First-principles data

Within rev-vdW-DF2//r²SCAN+rVV10, a neutral Ga atom on Si's site in clean Si(001)-2×1, with its top layer of As (2.36 nm² cell) (remark: r2SCAN+rVV10 missed its lab check; includes a rearrangement of the surface) is found to have a segregation energy from the ninth atomic layer to the third atomic layer (under a dimer row) (negative if favourable) of 0.17 eV.